Computed values

Crystal, Symmetry, System, Functional, Result
Na2PdSe2, Cmc2_1, "(100) slab, thickness t = 3.7 Å", SCAN+rVV10, CBM depth below vacuum 2.82 eV
Y2PtTe, R-3m, -, DFT (r2SCAN), ΔEf -1.45 eV per atom
La3Cu2Sn2, Immm, -, DFT-PBEsol, net spin moment 0.08 μB per atom
Sr2PdAuIn4, Amm2, "(010) slab, thickness t = 6.8 Å", DFT (r2SCAN), mean nearest-neighbour distance 2.896 angstrom; film thickness t from the outermost nuclear positions 4.824 angstrom; minimum interatomic distance 2.732 angstrom